Simulation summary

HgZnTe2 (R3m) was studied in DFT (PBE), where its energy relative to the P3m1 order with 33% unlike pairs equals -0.010 meV/atom.
indium aluminum antimonide (InAlSb2) (P3m1) (P3m1 order with 17% unlike pairs) was studied in PET-MAD-S 1.6 (machine-learned potential), where its energy relative to the P3m1 order with 33% unlike pairs equals -0.536 meV/atom.